The $\mathrm{V_{As}}$ (q = 0) defect in Ga$_{2}$InN$_{2}$As [#156] (24-atom simulation cell) was studied in r²SCAN, where its mean radial shift ⟨Δr⟩ of the defect's first neighbours (negative if inward) equals -0.187 angstrom and its maximum displacement of a host atom from its unrelaxed position equals 0.268 angstrom. Within r²SCAN, RbSbTe$_{2}$(11$\bar{2}$0) surface [#160] (8.9 Å thick layer) is found to have an EA of 2.8 eV. Within LDA+U, LuCu6O8 [Fm-3m] is found to have a density of electronic states g(E) within roughly 0.4 eV on either side of the Fermi level of 0.414 states/eV per atom. The (111) surface of L12 TiIr3 [Pm-3m] (6.6 Å film) was studied in PBEsol+DMFT, where its calculated bandgap energy equals 0.0 eV. Ga$_{3}$InZn [#1] was studied in PBEsol, where its density of electronic states g(E) within roughly 0.4 eV on either side of the Fermi level equals 0.355 states/eV per atom. Within MACE-MPA-0 (machine-learned potential), ScSrAs [#139] is found to have an atomic volume of 27 Å³/atom. Ac2VAlO6 [Fm-3m] was studied in r²SCAN (remark: doubtful: the run may have ended in a false, metastable or unconverged electronic or spin state), where its density of electronic states g(E) within roughly 0.4 eV on either side of the Fermi level equals 0.347 states/eV per atom and its DOS spin polarization near E$_{F}$ equals 100 %. As measured, CdTe (phase not stated) has a band gap of 1.44 eV (300 K, direct; zincblende and wurtzite not distinguished). CdTe [#59] was studied in HSE06, where its calculated bandgap energy equals 1.6 eV. The $\mathrm{Co_{Al}}$ defect in Al$_{2}$Hf$_{5}$N$_{3}$ [#166] (substituted fraction x = 1/8) was studied in r²SCAN, where its density of electronic states g(E) within roughly 0.4 eV on either side of the Fermi level equals 0.336 states/eV per atom, its DOS spin polarization near E$_{F}$ equals 2.77 %, its total spin moment per cell equals 2.267 Bohr magnetons and its highest spin magnetic moment among all atomic sites equals 1.997 Bohr magnetons. Within PET-OMat-S (machine-learned potential), Ir4Rh5 [I4/mmm] is found to have an atomic volume of 14 Å³/atom. Within HISS, Al$_{3}$Ru$_{5}$Ti$_{2}$(110) surface [#10] (11.1 Å thick layer) is found to have a density of electronic states g(E) within roughly 0.2 eV on either side of the Fermi level of 0.275 states/eV per atom. Within r²SCAN, the $\mathrm{Li_{i}}$ (q = 0) defect in ZnMg$_{6}$CaO$_{8}$ [#123] (32-atom simulation cell) is found to have a maximum displacement of a host atom from its unrelaxed position of 0.508 angstrom. PtIrZr$_{2}$Si$_{2}$(100) surface [#31] (3.9 Å thick layer) was studied in r²SCAN, where its average nearest-neighbor distance ⟨d$_{NN}$⟩ equals 2.497 angstrom, its vertical distance between the film's topmost and bottommost nuclei equals 2.602 angstrom and its minimum interatomic distance equals 2.430 angstrom. Within PET-OMAD-S (machine-learned potential), the $\mathrm{V_{Sn}}$ (q = 0) defect (12-fold site) in Sn$_{3}$In$_{8}$Sr$_{3}$ [#12] (28-atom supercell, elemental reference states) is found to have an E$_{f}$ of 0.4 eV. In$_{5}$N$_{2}$P$_{3}$(010) surface [#8] (7.8 Å thick layer) was studied in HSE06, where its calculated min. direct gap equals 1.629 eV. Ga$_{5}$CoIr$_{6}$(001) surface [#71] (12.7 Å thick layer) was studied in PBEsol, where its surface energy γ equals 1.5 J/m2.